DFT results

## GeBrI (P3m1), neutral I-on-Ge antisite, 27-atom cell
rev-vdW-DF2 results
calculated widest gap in the density of states around E_F: 0.937 eV
calculated HOMO-LUMO energy gap ΔE_HL: 0.000 eV